iron zinc carbide (Fe3ZnC) [R-3m] was studied in r2SCAN, where its bulk modulus K equals 161 GPa. Within r2SCAN+rVV10, MgZnGa2Al2Te2Se6 [C2] is found to have a bulk modulus K of 41 GPa. lithium bismuthate [Pnna] was studied in r2SCAN+rVV10, where its bulk modulus K equals 92 GPa. Nb2Ge [I4/mcm] was studied in r2SCAN, where its bulk modulus K equals 189 GPa. Within PBEsol, yttrium gallium telluride (Y4GaTe3) [P2/c] is found to have a bulk modulus K of 63 GPa. Within r2SCAN+D4, TaTe2 [R3m] is found to have a bulk modulus K of 33 GPa. cesium gallium selenide (CsGaSe2) [C2/c] was studied in r2SCAN, where its bulk modulus K equals 14 GPa. Within r2SCAN, the Ni-Cu-Zn compound Ni3CuZn4 [I4/mmm] is found to have a bulk modulus K of 162 GPa. Within r2SCAN, Ac2NTe [P4/nmm] is found to have a bulk modulus K of 56 GPa. Within r2SCAN, Si2As2H7 [P21/c] is found to have a bulk modulus K of 4 GPa. TaMoFeCoSi2 [Pmn21] was studied in r2SCAN+rVV10, where its bulk modulus K equals 238 GPa. Ti5Ba6OS15 [C2221] was studied in r2SCAN, where its bulk modulus K equals 51 GPa. Sr3SbBr3 [I4132] was studied in r2SCAN+rVV10, where its bulk modulus K equals 20 GPa. Pb2Ca7Ge7F48 [P1] was studied in r2SCAN, where its bulk modulus K equals 13 GPa. Sb2SeS2 [R-3m] was studied in r2SCAN+rVV10, where its bulk modulus K equals 36 GPa. Within r2SCAN+rVV10, HgBe4Te5 [I-4m2] is found to have a bulk modulus K of 57 GPa.